Calculated properties

ωB97X-D3(BJ) predicts that the gas-phase abstraction reaction of WCl6 with SiH3 to give WCl5 and SiH3Cl has a Hirshfeld atomic charge of tungsten in product 1 of 0.51 e, a length of the newly formed Si–Cl bond in the second product of 2.05 Å, a Mayer bond order between the newly bonded Si and Cl atoms in the second product of 1.13 and a Hirshfeld charge of the silicon atom in the second product of 0.34 e.